Computed values

With r²SCAN0, we obtain for filled skutterudite EuOs4Sb12 a Eu spin moment of 6.99 μB and an Os spin moment of 0.00 μB.
With revPBE, we obtain for KEuGeS4 (space group P21) a Eu spin moment of 6.41 μB.
With r²SCANh, we obtain for EuCdGeSe4 (space group Ama2) a Eu spin moment of 6.93 μB.
Calculations on cubic trieuropium tetrasulfide (Eu3S4) (space group I-43d) with PBEsol yield a Eu spin moment of 6.40 μB.
With PBEsol, we obtain for orthorhombic EuCdGeS4 (space group Ama2) a Eu spin moment of 6.73 μB.
With BLYP, we obtain for trigonal EuCd2P2 (space group P-3m1) a Eu spin moment of 6.81 μB.
With r²SCAN+D3, we obtain for cubic europium hexaboride (EuB6) (space group Pm-3m) a Eu spin moment of 6.72 μB.
With PBEsol, we obtain for tetragonal EuIrGe3 (space group I4mm) a Eu spin moment of 6.67 μB.
Calculations on monoclinic europium oxysulfate (Eu2O2(SO4)) (space group C2/c) with LAK yield a Eu spin moment of 6.06 μB and an O spin moment of 0.19 μB.
Calculations on monoclinic K2EuGeSe5 (space group P2_1/c) with PBE+D3 yield a Eu spin moment of 6.73 μB.
Calculations on cubic europium (Eu) (space group Im-3m) with PBE0 yield a Eu spin moment of 7.27 μB. Measurements on Eu (bcc, Im-3m) find an ordered moment of 5.9 μB (for Eu, neutron diffraction).
Calculations on hexagonal EuAuSb (space group P6_3/mmc) with r²SCAN+rVV10 yield a Eu spin moment of 6.89 μB.